With r2SCAN+SOC, we obtain for the (010) surface plane of BiCuSe₃Sr (space group No. 11) (4.1 Å thick layer) (remark: doubtful: it includes the strain energy of another functional's geometry) a γ_surf of 0.40 J m-2.
Calculations on the (001) surface of HfIn2 (space group I41/amd) (13.4 Å film) with SevenNet-l3i5 (machine-learned potential) yield a γ_surf of 1.08 J m-2.
Calculations on the (010) surface plane of Ag₂Br₄Pb (space group No. 12) (11.2 Å thick layer) with PBEsol yield a γ_surf of 0.17 J m-2.
With PBEsol, we obtain for the (001) surface plane of rocksalt americium phosphide (8.4 Å thick layer) a γ_surf of 0.91 J m-2.
Calculations on the (001) surface plane of HgKSe (space group No. 12) (7.2 Å thick layer) with WC (remark: doubtful: it includes the strain energy of another functional's geometry) yield a γ_surf of 0.15 J m-2.
With MACE-MPA-0 (machine-learned potential), we obtain for the (100) surface plane of Ba₂Cu₃O₅ (space group No. 65) (4.0 Å thick layer) a γ_surf of 0.63 J m-2.
With TM, we obtain for the (110) surface plane of Ga₂Ir₃Zn (space group No. 123) (4.3 Å thick layer) (remark: doubtful: it includes the strain energy of another functional's geometry) a γ_surf of 2.35 J m-2.
With HSE06, we obtain for the (010) surface plane of HgMgS₃Zn (space group No. 44) (6.0 Å thick layer) a γ_surf of 0.45 J m-2.
Calculations on the (100) surface plane of BrCs₂N₃ (space group No. 127) (9.4 Å thick layer) with HSEsol (remark: doubtful: it includes the strain energy of another functional's geometry) yield a γ_surf of 0.15 J m-2.
With r2SCAN+rVV10, we obtain for the (010) surface plane of CaK₂S₄Sn₂ (space group No. 12) (4.0 Å thick layer) a γ_surf of 0.36 J m-2.
Calculations on the (001) surface plane of rubidium tetrabromoaurate (RbAuBr₄) (space group No. 14) (4.4 Å thick layer) with PBEsol yield a γ_surf of 0.08 J m-2.
With PBEsol, we obtain for the (001) surface plane of P₂Ru₄Y (space group No. 136) (5.6 Å thick layer) a γ_surf of 2.51 J m-2.
With PET-OMAD-S+D3(BJ) (machine-learned potential), we obtain for the (001) surface of CdHfF6 (space group Fm-3m) (8.4 Å film) a γ_surf of 0.30 J m-2.
With CHGNet 0.3.0 (machine-learned potential), we obtain for the (001) surface of tetragonal CsO2 (space group I4/mmm) (10.7 Å film) a γ_surf of 0.11 J m-2.
With BEEF-vdW, we obtain for the (110) surface plane of CoFeTiV (space group No. 216) (4.1 Å thick layer) (remark: doubtful: it includes the strain energy of another functional's geometry) a γ_surf of 2.18 J m-2.
With r2SCAN, we obtain for the (100) surface plane of SSeTeZn₃ (space group No. 44) (4.0 Å thick layer) a γ_surf of 0.31 J m-2.
With MS-PBEl, we obtain for the (112̄0) surface plane of AlN₂W (space group No. 156) (7.5 Å thick layer) (remark: doubtful: it includes the strain energy of another functional's geometry) a γ_surf of 1.59 J m-2.
Calculations on the (100) surface plane of Mo₈Ti (space group No. 12) (18.0 Å thick layer) with PET-OMat-S (machine-learned potential) yield a γ_surf of 3.04 J m-2.
With PET-OMAD-S (machine-learned potential), we obtain for the (001) surface plane of CuS₂Sr (space group No. 63) (4.5 Å thick layer) a γ_surf of 0.64 J m-2.
With PBEsol, we obtain for the (10-11) surface of AgCu2Sn4 (space group R-3m) (11.2 Å film) a γ_surf of 0.71 J m-2.
With r2SCAN, we obtain for the (0001) surface plane of Ag₂Pt₇ (space group No. 162) (20.7 Å thick layer) a γ_surf of 1.35 J m-2.
With r2SCAN, we obtain for the (110) surface plane of AgHfZr (space group No. 107) (11.3 Å thick layer) a γ_surf of 1.95 J m-2.
With HISS, we obtain for the (0001) surface plane of Ca₂RuZn₆ (space group No. 164) (5.8 Å thick layer) (remark: doubtful: it includes the strain energy of another functional's geometry) a γ_surf of 0.79 J m-2.
Calculations on the (101̄0) surface plane of Ge₂In₃Mg₃Ni (space group No. 189) (12.5 Å thick layer) with MACE-MPA-0 (machine-learned potential) yield a γ_surf of 0.52 J m-2.